Calculated properties

Within HSE, intermetallic Ag2HfZn3 in #123 (on the lattice of Mg2HfZn3) is found to have a computed band-gap energy of 0.00 eV.
Within GGA-PBEsol, intermetallic Li2AgSn in #216 (remark: without LO-TO splitting) is found to have a top zone-centre optical mode of 342 1/cm.
Within r²SCAN, the beryllium cadmium selenide BeCd4Se5 in #82 (at 2 GPa) is found to have a volume per atom of 25.1 Å^3/atom.
Within HSE, V2WRh in P4/mmm (on the lattice of Ti2WRh) is found to have an electronic DOS in a window of about ±0.2 eV centered on the Fermi energy of 0.971 states/eV per atom and a Fermi velocity averaged over the Fermi surface of 2.247 10⁵ m/s.